Computed values

Task: estimate the HSEsol result for SrRuTeO₆ (P312, trigonal) (-0.8% axial strain in the [0001] direction).
Answer: calculated electronic band gap 1.79 eV

Q: What does DSH give for scandium oxysulphide (Sc₂O₂S) (P3̄m1, trigonal) (-4.5% [0001] uniaxial strain, lateral dimensions fixed)?
A: The calculated electronic band gap is 4.21 eV.

Q: What does HSEsol give for LuSbBr₆ (C2, monoclinic)?
A: The calculated electronic band gap is 3.84 eV.

Task: estimate the DFT (LDA) result for alpha-tungstia (P4/nmm, tetragonal).
Answer: calculated electronic band gap 0.49 eV
When WO3 (phase not stated) is measured, the band gap is 2.7 eV (indirect, approximate).

Task: estimate the PBE0 result for LiTaOsGe (F-43m).
Answer: calculated electronic band gap 1.89 eV

Task: estimate the DFT-PBEsol result for YAl₃C₃ (P6₃/mmc, hexagonal).
Answer: calculated electronic band gap 0.00 eV

Task: estimate the DFT-HSE06 result for Sr3GeO5 (P-43m) (on the lattice of Ba3GeO5).
Answer: calculated electronic band gap 3.48 eV

Q: What does PBEsol+D3(BJ) give for CuNCO (Cmcm)?
A: The calculated electronic band gap is 1.56 eV.

Task: estimate the HSE12 result for CdGaAlSSe₃ (P1, triclinic) (under biaxial strain of +2% in the (001) plane).
Answer: calculated electronic band gap 3.17 eV

Task: estimate the PBEsol+SOC result for CdMnP (P4/nmm, tetragonal).
Answer: calculated electronic band gap 0.00 eV

Q: What does DFT-PBEsol give for TaWMo₄ (Cmmm, orthorhombic)?
A: The calculated electronic band gap is 0.00 eV.

Q: What does DFT-HSE06 give for CsK₂Bi (Fm3̄m, cubic) (in the CsK₂Sb lattice)?
A: The calculated electronic band gap is 1.13 eV.